Formula	Case	Method	Remark	Result
clean Ru(0001) surface	band of the rock of CH3 bonded to C (mixed with the C-C stretch of CH3 bonded to C; the lower in wavenumber of 2 such; one mode per cell) at the reacting site after the step EtSH → SEt* + H* (EtSH dissociates at a bond to H), 1.0 nm² cell	rev-vdW-DF2	not checked against measurements; the product may have lower forms	out-of-plane IR intensity per cell 4.9 km/mol
a-InGaZnO4 at a low density of 5.53 g/cm³	In atom (bonded to 5 O; 3.01 Å from the defect) at interstitial H (charge -1; as a hydroxyl; nearest metals In at 2.5 Å, In at 2.7 Å, Ga at 2.9 Å, In at 3.0 Å and Ga at 3.0 Å)	DFT-r2SCAN	not checked against measurements; a learned potential made the glass; it may ionize in a larger cell; metals trap two of the electrons, and in HSE06 such forms are almost never as stable as charge +1; without the cell's charged background, about 0.2 eV higher per unit of positive charge; with the core hole its sign may differ	In 1s BE shift (initial state only) vs. mean In BE of the defect-free film 0.01 eV; defect-induced initial-state shift in the In 1s binding energy of the same atom 0.00 eV